r2SCAN gives an Cd atom dissolved interstitially in amorphous InGaZnO4 (total cell charge +2, mean over cells of the lowest-energy site) (remark: this method missed its lab check; a learned potential made the glass) a distance from Cd to its nearest neighbor of 2.18 Å.
r2SCAN predicts that one Cd atom dissolved in the fluorosilicate dielectric (SiOF) with 7% F (total cell charge 0, mean over cells of the lowest-energy site) (remark: this method missed its lab check; the glass is a bond-switching model) has a distance from Cd to its nearest neighbor of 3.13 Å.